Calculated properties

compound; symmetry; system; functional; remark; result; experiment
TaIrB; Pnma; -; r2SCAN; -; bulk modulus 323 GPa; -
Cu5HgV2O12; Pnn2; -; r2SCAN; -; volume 9.8 Å³/atom; -
MgSc2SnO6; R-3; -; r2SCAN; -; "binding energy of a hydrogen-like donor 87.31 meV; orbital radius of a hydrogen-like donor 7.0 Å; static permittivity that screens a point charge 11.9"; -
Ag31Pb2Cu16O4(PO4)15; P1; -; r2SCAN; -; magnetic moment 0.00 μB/atom; -
CoMnSnF6; R3; -; HSE06; -; "largest atomic moment 4.20 μB; magnetisation 0.17 T; lead of parallel spins over the best other order -31 meV per magnetic atom"; -
Li4WO5; P-1; -; r2SCAN+U; -; formation energy -2.37 eV/atom; -
HfIr(010) surface; Cmcm; -; r2SCAN; -; work function 4.17 eV; -
Ti2Mo2GaC3(10-10) surface; P6_3/mmc; -; r2SCAN; -; surface energy 2.10 J/m2; -
Ba2Y3Si2O9(BO3); P21/m; F on O's site; the study of a defect in HSE06 (on r2SCAN's structures); -; "dopant donor level below the conduction-band bottom, by HSE06 0.87 eV; defect's acceptor level by HSE06, above the valence-band top 4.98 eV; defect's deepest level by HSE06, from the nearer band edge 0.87 eV"; -
PbAl2S3; P-3m1; -; r2SCAN; -; volume 22.3 Å³/atom; -
Ca3Mn2Si3O12; C2/c; -; HSE06; -; magnetic moment 0.10 μB/atom; -
NaMn5Al4Si5O20(AsO4); I-4c2; -; r2SCAN+U; -; volume 9.9 Å³/atom; -
Cr2VMo2O12; Pbcn; -; r2SCAN; the magnetic order is undecided; magnetic moment 0.00 μB/atom; -
BiCu3Ni4O12; Im-3; -; r2SCAN+rVV10; -; "largest atomic moment 0.92 μB; magnetisation 0.25 T; size of the spin polarisation at Fermi level 100 %; lead of parallel spins over the best other order 19 meV per magnetic atom"; -
ordered GaSb0.1P0.9; Cm; -; r2SCAN+rVV10; -; bulk modulus 85 GPa; -
UCr4C4; I4/m; -; PBEsol; -; bulk modulus 249 GPa; -
CaIn2As2(0001) surface; P6_3/mmc; -; r2SCAN+rVV10; -; surface energy 1.03 J/m2; -
CdGa2GeN4; I-42m; -; a fit to the RPA's screening (on r2SCAN's bands); -; inverse range of the screening 1.41 Å⁻¹; -
Na6Ba2SrTe6; P-3m1; -; r2SCAN+rVV10; -; "density 3.98 g/cm³; energy above competing phases 10 meV/atom; cohesive energy 3.37 eV/atom"; -
Ra2GeO4; Pnma; -; r2SCAN; -; "shear modulus 23 GPa; Young's modulus 62 GPa"; -
rutile TiO2; P4_2/mnm; -; PBEsol; -; bulk modulus 228 GPa; bulk modulus 211 GPa (rutile)
PbZrO4; Cmmm; -; HSE06; -; calculated least direct gap 2.45 eV; -
Co3Ta2Te10; C2/m; -; r2SCAN+rVV10; -; formation energy -0.26 eV/atom; -
Zr3O3N2(101) surface; C2/c; -; r2SCAN; -; ionization potential 5.15 eV; -